First-principles data

monoclinic Cd₂Al₂SiGeO₈F₂ (space group C2) / HSE06+BSE / n(589 nm) with excitonic effects: 1.873
orthorhombic thallium scandium oxide TlScO₂ (space group Ima2) / HSE06+BSE / n(589 nm) with excitonic effects: 2.468
CdSiN2 (space group I-42d), +2.4% biaxial strain in the (001) plane, other dimensions held / HSE06+BSE / n(589 nm) with excitonic effects: 2.447
davemaoite (calcium metasilicate) (space group Pm3̄m), -2.25% biaxial strain in the (001) plane / HSE06+BSE / n(589 nm) with excitonic effects: 1.940 [measured: unstrained CaSiO3 (β, wollastonite, P-1): refractive index = 1.61]
monoclinic C₂H₆Mg (space group P2₁/c) / HSE06+BSE / n(589 nm) with excitonic effects: 1.919
beta-TaNO (space group P2₁/c), at 20 GPa / HSE06+BSE / n(589 nm) with excitonic effects: 2.942
rhombohedral Ba₂BiTaO₆, +1.2% shear strain between [1-100] and [0001] / HSE06+BSE / n(589 nm) with excitonic effects: 2.454
LiH3NBr (space group P21) / HSE06+BSE / n(589 nm) with excitonic effects: 1.806
orthorhombic cadmium(II) fluoride (space group Pnma), +2% biaxial strain in the (010) plane / HSE06+BSE / n(589 nm) with excitonic effects: 1.724 [measured: unstrained CdF2 (fluorite, Fm-3m): refractive index = 1.576 (single crystal, at 589 nm)]
cubic magnesium orthogermanate (space group Fd3̄m), at 7.5 GPa / HSE06+BSE / n(589 nm) with excitonic effects: 1.821 [measured: Mg2GeO4 (spinel, Fd-3m) at ambient pressure: refractive index = 1.768 (at 589 nm)]
rhombohedral MgLa₂GeO₆ (space group R3̄), -3% biaxial strain in the (0001) plane, other dimensions held / HSE06+BSE / n(589 nm) with excitonic effects: 2.140
baddeleyite (zirconium dioxide), +1.5% shear strain between [010] and [100] / G0W0+BSE / n(589 nm) with excitonic effects: 2.291 [measured: unstrained ZrO2 (baddeleyite, P21/c): refractive index = 2.2 (at 589 nm)]